DFT results

| crystal | space group | case | theory | result |
|---|---|---|---|---|
| stannite Cu2ZnSiTe4 | I-42m | +1.5% uniaxial strain along [110] | PET-OMAD-S (machine-learned potential) | E_strain 1.165 meV atom⁻¹; stress along the uniaxial loading direction (positive for tension) 0.949 GPa |
| tetragonal Au4V | I4/mmm, #139 | under biaxial strain of -1.5% in the (001) plane | MACE-MPA-0 (machine-learned potential) | E_strain 3.231 meV atom⁻¹; direction-averaged in-plane stress σip (positive for tension) -2.135 GPa |
| rhombohedral Cd4STe4Zn | R3m, #160 | under biaxial strain of -1% in the (11-20) plane | r²SCAN | E_strain 1.488 meV atom⁻¹; direction-averaged in-plane stress σip (positive for tension) -0.750 GPa |
| hexagonal LiPSr | P-6m2, #187 | under biaxial strain of -1.2% in the (11-20) plane | LDA | E_strain 2.418 meV atom⁻¹; direction-averaged in-plane stress σip (positive for tension) -1.464 GPa |
| rhombohedral CdHg3MgS5 | R3m, #160 | (10-10)-plane biaxial strain: -4.5%, cell clamped out of plane | BEEF-vdW | E_strain 40.60 meV atom⁻¹; direction-averaged in-plane stress σip (positive for tension) -5.762 GPa |
| L12 Rh3V | - | uniaxial [001] strain of -1.2% | PET-MAD-S 1.6 (machine-learned potential) | E_strain 1.584 meV atom⁻¹; stress along the uniaxial loading direction (positive for tension) -3.206 GPa |
| trigonal calcium magnesium nitride | P-3m1, #164 | uniaxial [0001] strain of -1.5% | BLYP | E_strain 1.522 meV atom⁻¹; stress along the uniaxial loading direction (positive for tension) -2.296 GPa |
| cubic indium mononitride | - | (001)-plane biaxial strain: +2.4%, cell clamped out of plane | GFN1-xTB (tight binding) | E_strain 9.737 meV atom⁻¹; direction-averaged in-plane stress σip (positive for tension) 3.673 GPa |
| tetragonal ordered PtS0.5Se0.5 | P-4m2, #115 | -3% strain along [110], no Poisson relaxation | GGA-PBEsol | E_strain 8.333 meV atom⁻¹; stress along the uniaxial loading direction (positive for tension) -4.121 GPa |
| rock-salt cadmium monoxide | - | (001)-plane biaxial strain: +1.6%, cell clamped out of plane | PET-OMAD-S (machine-learned potential) | E_strain 6.031 meV atom⁻¹; direction-averaged in-plane stress σip (positive for tension) 4.502 GPa |
| L12 TiAl3 | Pm-3m | +4.5% shear strain between [110] and [001] | PET-MAD-S 1.6 (machine-learned potential) | E_strain 7.367 meV atom⁻¹; shear stress σs 3.359 GPa |
| Mg4TeSe3 | Pm-3m | +1% biaxial strain in the (111) plane | r²SCAN | E_strain 1.796 meV atom⁻¹; direction-averaged in-plane stress σip (positive for tension) 1.285 GPa |
| TiPtS2Se2 | P3m1 | -3% uniaxial strain along [1-100], other dimensions held | HSE06+D3(BJ) | E_strain 9.388 meV atom⁻¹; stress along the uniaxial loading direction (positive for tension) -5.296 GPa |
| C40 CrSi2 | P6222 | -1.2% uniaxial strain along [0001] | MS1 | E_strain 2.147 meV atom⁻¹; stress along the uniaxial loading direction (positive for tension) -4.967 GPa |
| cubic trisodium antimonide | - | uniaxial [001] strain of -0.5% | GGA-PBEsol | E_strain 0.038 meV atom⁻¹; stress along the uniaxial loading direction (positive for tension) -0.047 GPa |
| orthorhombic BiCuS2 | Pnma, #62 | -2.4% strain along [001], no Poisson relaxation | r²SCAN | E_strain 3.409 meV atom⁻¹; stress along the uniaxial loading direction (positive for tension) -2.141 GPa |